First-principles data

Within HSE06, Hf on Al's site next to Si on Al's site in alpha-Al2O3 (R-3c) (charge -1, spin 1/2, about C3 symmetry, nucleus: Al with 6 O at 1.78 to 1.99 Å, 3.0 Å from the atom with the most spin, mean of 3 alike) (remark: this charge is never the stable one; the isotropic part lacks core polarization) is found to have a principal ²⁷Al hyperfine value (smallest in size) of 8.37 MHz, a principal ²⁷Al hyperfine value (middle in size) of 8.76 MHz and a principal ²⁷Al hyperfine value (largest in size) of 10.6 MHz.